Computed values

crystal	space group	experimental value	functional	result
CsPaO3	Pm-3m	-	DFT-HSE06	calculated smallest valence-to-conduction band separation at the same k-point 4.92 eV; calculated E_g (with SOC) 4.04 eV; calculated SOC-corrected minimum direct gap 4.47 eV
AgGaGeS4	I-4	AgGaGeS4 (Fdd2): band gap 2.8 eV	DFT-HSE06	calculated smallest valence-to-conduction band separation at the same k-point 3.24 eV; calculated E_g (with SOC) 3.05 eV
MnIn6Cl8	R-3	-	DFT-HSE06	calculated smallest valence-to-conduction band separation at the same k-point 3.14 eV
Ca2FeAlPO3	P4/nmm	-	DFT-HSE06	calculated smallest valence-to-conduction band separation at the same k-point 1.09 eV